Computed values

Pt2GeSi (No. 26), (110) surface plane, 9.3 Å thick film
functional: revPBE
DOS near EF (about ±0.2 eV): 0.279 states/eV per atom